Q: What does PBE0 give for filled skutterudite Fe4LaSb12?
A: The enthalpy of formation is -0.1 eV/atom.